Q: What does HSE06 on r²SCAN geometries give for an O atom (bonded to 2 In and 1 Ga; 3.16 Å from the defect) at interstitial H (charge +1; as a hydroxyl; nearest metals Zn at 2.4 Å, In at 2.5 Å, Zn at 2.6 Å, Ga at 3.3 Å and Ga at 3.7 Å) in amorphous InGaZnO4 of low density (4.75 g/cm³) (remark: such values missed their lab check; a learned potential made the glass)?
A: The ¹⁷O quadrupole coupling C_Q (eQV_zz/h) is 5.16 MHz.